DFT results

1. SiO2/4H-SiC(11-20), added C atom (bonded to 1 C at 1.37 Å and 2 Si at 1.78 to 1.79 Å; 6.4 Å into the 4H-SiC from the interface) at interstitial C (charge 0; spin moment 2 μB; 6.4 Å into the 4H-SiC from the interface) in a stack: HSE06 hybrid DFT (remark: one small model of the interface) intrinsic-atomic-orbital (IAO) charge of C (ground state) -0.64 e